Calculated properties

Q: What does HSE06 give for the (100) surface of TiNi2Al5 (I4/mmm) (3.9 Å film)?
A: The work function is 4.41 eV.

Task: estimate the HSE06 result for the (10-10) surface of Y2PdAs2 (P63mc) (11.0 Å film).
Answer: work function 3.70 eV

Q: What does MS-PBEl give for orthorhombic VPt2Pd6 (100) (Fmmm) (thickness t = 3.8 Å)?
A: The work function is 4.90 eV.

Q: What does PBEsol give for the (11-20) surface of YCuSi (P63/mmc) (6.1 Å film)?
A: The work function is 4.12 eV.